DFT-r2SCAN predicts that RuSSe (space group P213) (remark: signs depend on the cell's orientation) has a linear EO (Pockels) coefficient r41 of 0.20 pm/V.
DFT-r2SCAN gives Tb(HCO2)3 (space group R3m) (remark: signs depend on the cell's orientation) a linear EO (Pockels) coefficient r22 of -2.38 pm/V, a linear EO (Pockels) coefficient r51 of -1.43 pm/V, a linear EO (Pockels) coefficient r33 of 1.04 pm/V and a linear EO (Pockels) coefficient r13 of -0.68 pm/V.
DFT-r2SCAN gives CN6Si4Y2 (space group P21/c) a C a-axis RMS displacement at 298 K of 0.058 angstrom, an rms displacement u_rms of C along [010] at T = 298 K of 0.055 angstrom, an rms displacement of C along c at 298 K of 0.058 angstrom, a N a-axis RMS displacement at 298 K of 0.070 angstrom, an rms displacement u_rms of N along [010] at T = 298 K of 0.085 angstrom and an rms displacement of N along c at 298 K of 0.070 angstrom.
r2SCAN with spin–orbit coupling gives electrons in β-ZnP2 (space group P21/c) (remark: The undoped crystal's own electrons and holes change the coefficient by 10 μV/K or more up to 10¹⁸ per cm³ at 900 K, and the second set's often at heavier doping and lower temperature too. Those values hang on the gap, and on giving electrons and holes the same relaxation time. r2SCAN usually makes a gap too narrow. HSE06 gives these bands a gap of 1.45 eV) a maximum PF/τ at 300 K of 17 ×10¹⁰ W/(m K² s), a maximum PF/τ at 600 K of 37 ×10¹⁰ W/(m K² s) and a maximum PF/τ at 900 K of 52 ×10¹⁰ W/(m K² s).
r2SCAN with spin–orbit coupling predicts that holes in the valence band of GeMgP2 (space group P-4m2) (remark: The undoped crystal's own electrons and holes change the coefficient by 10 μV/K or more up to 10¹⁸ per cm³ at 600 K and up to 10¹⁹ at 900 K, and the second set's often at heavier doping and lower temperature too. Those values, of which some even have their sign reversed, hang on the gap, and on giving electrons and holes the same relaxation time. r2SCAN usually makes a gap too narrow. HSE06 gives these bands a gap of 1.01 eV) has a Seebeck coefficient at 900 K and a carrier concentration of 1e+18 cm⁻³ of -124 uV/K, a Seebeck coefficient at 900 K and a carrier concentration of 1e+19 cm⁻³ of 187 uV/K, a Seebeck coefficient at 900 K and a carrier concentration of 1e+20 cm⁻³ of 378 uV/K and a Seebeck coefficient at 900 K and a carrier concentration of 1e+21 cm⁻³ of 191 uV/K.
DFT-r2SCAN predicts that NASICON-type CdO24P6Zr4 has a per-axis rms displacement of Cd atoms from equilibrium at 0 K of 0.045 angstrom, a per-axis rms displacement of Zr atoms from equilibrium at 0 K of 0.034 angstrom, a per-axis rms displacement of P atoms from equilibrium at 0 K of 0.040 angstrom and a per-axis rms displacement of O atoms from equilibrium at 0 K of 0.063 angstrom.
r2SCAN+rVV10 and PBEsol predicts that KGdTe4 (space group P4/nbm) has a frequency of the highest polar LO mode of 170 1/cm.
DFT-r2SCAN predicts that SrAlB3O7 (space group Cmme) (at 600 K) has a cubic anharmonic force as a percentage of the harmonic force at classical thermal displacements of 15, a four-phonon percentage of the total scattering rate of heat-carrying phonons of 10 and a wave-like tunneling share of κL in percent of 18.